With PET-OMat-S (machine-learned potential), we obtain for V6AlSiC4 [P-6m2, #187] (remark: without LO-TO splitting) a highest optical phonon frequency at Γ of 700 cm^-1.